Calculated properties

Compound; Symmetry; Case; Functional; Remark; Result; expt.
electron-induced dipolar dissociation of gaseous ZrOF into F⁻ and ZrO⁺; -; -; CCSD(T)//ωB97X-D3(BJ); not checked against measurements; thermochemical threshold E_th(0 K) 9.80 eV; -
rs-AlN with 50 cation% In; -; 0 GPa, Al24In24N48 quasirandom supercell, single configuration; HSE06 on r2SCAN+rVV10 geometries; this method missed its lab check; calculated band gap (counting any defect levels) 2.78 eV; -
the reaction TiNBr2* → TiNBr* + Br* on N/Ti-terminated TiN(100); -; -; r2SCAN+rVV10//rev-vdW-DF2; this method puts whole depositions too far uphill; reaction energy for separately adsorbed reactants and products 0.99 eV; -
CH3CH(CH2)OH adsorbed on Cu(111); -; -; RPBE//rev-vdW-DF2; the same calculation in rev-vdW-DF2 missed its lab check; formation energy w.r.t. CH4(g) + H2O(g) + H2(g) 3.93 eV; -
Al1 Cu3; #59; randomly placed Al atoms on Cu sites, 8% of Cu sites, equivalent to 6.2 per 100 total lattice sites, no thermal vibrations, isotropic average; PBEsol + Kubo-Greenwood; not checked against measurements; "residual resistivity ρ_0 10.3 μΩ-cm; specific residual resistivity of the defects ρ_0/c 1.6 μΩ cm per % of sites"; -
germanium replacing one silicon atom in the topmost atomic plane of the cobalt/silicon-terminated (110) surface of CoSi2; -; -; rev-vdW-DF2; -; "height of the germanium atom over the uppermost atoms of the pristine surface 0.22 Å; off-site relaxation distance of germanium 0.29 Å; distance between Ge and the closest Co atom 2.42 Å; distance between Ge and the closest Si atom 2.57 Å; net charge on germanium (Bader partitioning) 0.11 e; greatest distance moved by a host atom 0.03 Å"; -
near-interfacial H_i defect in an a-HfO2/a-In2O3 stack; -; d = 2.1 Å from interface 2 into a-In2O3, bonding: 1 O (q = +1), 1 In (q = -1); HSE06 hybrid DFT; one site in one model; "total spin magnetization in charge state +1 0.00 μ_B; minimum bond length at the H atom (H–O bond), charge state +1 0.971 Å; IAO partial charge on H (charge state +1) 0.38 e"; -
a shorted capacitor of polar (Pca21) Hf0.5Zr0.5O2 (111) between Ru(0001) electrodes; -; 6 cation planes thick, ordered alloy, at +1% biaxial strain, hcp Ru strained to fit the film, abrupt single-domain model, polarization counted from cubic fluorite; PBEsol with a finer k-mesh on r2SCAN+rVV10 geometries; "the same calculation in r2SCAN+rVV10 missed its lab check; includes any change in the interface's bonding"; electron barrier change ΔΦ_n upon polarization switching (away from the electrode minus toward it) -0.18 eV; -
isolated neutral Br–Tl atom pair; -; most stable electronic state found; scalar-relativistic r2SCAN; -; "energy of the next electron configuration found above the lowest at 0.35 Å separation 0.59 eV; energy of the next electron configuration found above the lowest at 0.4 Å separation 0.94 eV; energy of the next electron configuration found above the lowest at 0.45 Å separation 0.04 eV; energy of the next electron configuration found above the lowest at 0.5 Å separation 0.12 eV; energy of the next electron configuration found above the lowest at 0.6 Å separation 0.18 eV; energy of the next electron configuration found above the lowest at 0.7 Å separation 0.01 eV"; -
iridium (Ir); #225; (311) face, 16.2 Å slab model cut between planes separated by 1.16 Å, atomic positions optimized in a (1×1) cell; r2SCAN meta-GGA; -; work function φ 5.32 eV; Ir (fcc, Fm-3m): work function 5.27 eV
fluorinated anatase TiO2(101), with 10.3 F per nm²; -; ligand transfer F* + Si(CH3)4 → CH3* + SiF(CH3)3, which hands CH3 to a top Ti atom (originally bonded to 4 O and 2 F), 1.16 nm² cell; r2SCAN+rVV10; -; length of the newly formed C-Ti bond in the product 2.05 Å; -
amorphous Ta2O5 surface with an OH density of 4.7 nm⁻²; -; "reaction C5H13O2Si* + H2 → C5H14O2Si + H* at a full inhibitor layer of trimethoxy(propyl)silane (bound by Si(nPr)(OMe)3 + H* → SiC5H13O2* + CH4O; 1.6 per nm²), in-plane cell area 1.27 nm²"; r2SCAN+rVV10; "one patch of a glass that a learned potential made; the slab has a lower form"; length of the new H-O bond in the product 0.96 Å; -
clean Ru(0001); -; "reaction Ru(tmm)(CO)3 → Ru(tmm)(CO)2* + CO* (Ru(tmm)(CO)3 = tricarbonyl(trimethylenemethane)ruthenium) at a full inhibitor layer of hexanethiol (bound by HexSH → C6H13S* + ½ H2; 5.7 per nm²), 1.57 nm² periodic slab, gas held at 10 Pa"; transition-state theory on r2SCAN+rVV10; "not checked against measurements; a higher saddle may lie on the way; a spectator ligand has slipped on or left its metal; the inhibitors move aside, over an unknown barrier; the product can fall back, so it assumes a further step that takes 1 s; with estimated vibrations"; "log10(net TOF / s⁻¹) at 150 °C, without competing reactions -25.6; log10(net TOF / s⁻¹) at 250 °C, without competing reactions -23.5; log10(net TOF / s⁻¹) at 350 °C, without competing reactions -22.0"; -
Rh(111) with adsorbed XeF2 and no other surface species or termination layer; -; coverage 1.01 per nm², reacted: split into Xe (on Rh) and 2 × F (on Rh), 2 Xe-F bonds opened; rev-vdW-DF2; -; shortest Xe_ads–Rh_surf bond distance 3.02 Å; -
gaseous InMe(NH3); -; name: ammine(methyl)indium; binary-encounter-Bethe (BEB) theory on Hartree-Fock orbitals with an ωB97M-V threshold; not checked against measurements; "k_ion (Maxwellian electrons, k_BT = 2 eV) 1.4e-15 m³/s; k_ion (Maxwellian electrons, k_BT = 3 eV) 6.4e-15 m³/s; k_ion (Maxwellian electrons, k_BT = 5 eV) 2.6e-14 m³/s; k_ion (Maxwellian electrons, k_BT = 10 eV) 9.8e-14 m³/s"; -
symmetric Σ5 [001] tilt grain boundary on the (310) plane of CsCl-type RuAl containing Mn in place of Ru; -; solute concentration per unit boundary area: 1.18 nm⁻²; r2SCAN + Landauer transport; "this method missed its lab check on pure metals' clean boundaries; what a magnetic solute adds depends strongly on the functional; may not be converged"; "additional specific resistance due to the solute -0.15 fΩ m²; AR 2.25 fΩ m²; mean electron reflectivity 74.6 %; area-normalized Landauer conductance 0.3320 ×10¹⁵ S/m²"; -
gaseous Si(iPr)F3; -; name: trifluoro(isopropyl)silane; PBE0-D3(BJ)//ωB97X-D3(BJ); "not checked against measurements; the ion is at best metastable"; anion vertical electron detachment energy (VEDE) 1.69 eV; -
IGZO (InGaZnO4); #10; platinum substitutional on gallium, ordered cations, ground-state configuration in each charge state; HSE06 hybrid DFT; not checked against measurements; "(0/1-) acceptor level above the valence band 2.44 eV; pressure coefficient of the (0/-1) transition level relative to the valence band maximum 10 meV/GPa; d[E_C − ε(0/-1)]/dP 13 meV/GPa"; -
baddeleyite-type hafnia; -; pair made of a carbon substitutional on oxygen and a magnesium substitutional on hafnium, charge +2, at a 3-fold site of O, C1 symmetry, atom: the defect's C, with 2 O, 1 Mg and 2 Hf as neighbours; r2SCAN meta-GGA; -; "Einstein frequency along the stiffest axis (all other atoms fixed) 1059 cm^-1; middle principal Einstein frequency of the atom with the rest of the lattice held fixed 889 cm^-1; Einstein-oscillator wavenumber ν̃_E for one atom vibrating along its axis of smallest force constant in an otherwise rigid lattice 528 cm^-1"; -
cyclo-CH2CH2CHCHCH/Al3Sc(111) (Al/Sc termination); -; -; optB88-vdW//rev-vdW-DF2; the same calculation in rev-vdW-DF2 missed its lab check; E_form using CH4 gas and H2 gas as references 4.52 eV; -
N(CH3)2* + CH3OH* → HN(CH3)2* + CH3O* on Mo(321); -; -; harmonic transition-state theory on RPBE//rev-vdW-DF2; -; "log10(k_f/s⁻¹) at 200 °C, per site at unit coverages 7.9; log10(k_f/s⁻¹) at 300 °C, per site at unit coverages 8.7; log10(k_f/s⁻¹) at 400 °C, per site at unit coverages 9.3; log10 of the site-normalized backward rate constant in s⁻¹ at unit coverages, 300 °C 3.6"; -
W_ad on the Se-terminated surface of free-standing monolayer WSSe (Janus 2H); -; -; r2SCAN+rVV10; "the same atoms are lower as another defect; not checked against measurements"; binding energy of the free neutral atom to the sheet (positive if bound) 1.09 eV; -
polar orthorhombic (Pca21) ZrO2 with Zn on 3.12% of the cation sites and compensating vacancies on 1.56% of the O sites; -; stress-free, one quasi-random Zr31ZnO63 cell, uniform polarization reversal through the tetragonal structure; r2SCAN+rVV10; -; "average anion displacement relative to the cations 0.535 Å; mean effective charge of an anion over its switching displacement -1.97 e"; -
rutile-structured TiO2; -; (101) layer strained to match RuO2 in plane, space group P21/c, indexed on the ideal rutile cell, single domain, fixed lattice vectors, 0 K; r2SCAN+rVV10 with PBEsol's Born charges and ε∞; "this method missed its lab check; functionals disagree over twofold along one direction; undoped rutile TiO2 comes out much too soft"; "⟨ε_s⟩ 224; static dielectric constant perpendicular to the film 318; a-axis static dielectric constant 233; static dielectric constant along b 154; c-axis static κ 286"; -